Calculated properties

initially bare Si(100), with buckled dimers (p(2×2)), then modified (added H: 13.5 per nm²), recoil ejection of SiH3 from the surface, kick along the outward normal to the group SiH3 as a whole, which has 1 Si-Si bond to the surface and whose Si lies 0.90 Å below the highest atom, 1.18 nm² cell at 0 K, one trajectory after a recoil of 3.858 eV; r2SCAN molecular dynamics; kinetic energy of the SiH3 along the normal (at 10.62 fs): 3.19 eV; kinetic energy of the SiH3 along the normal (at 23.44 fs): 2.12 eV; kinetic energy of the SiH3 along the normal (at 38.84 fs): 1.21 eV; kinetic energy of the SiH3 along the normal (at 63.04 fs): 0.51 eV; kinetic energy of the SiH3 along the normal (at 96.04 fs): 0.26 eV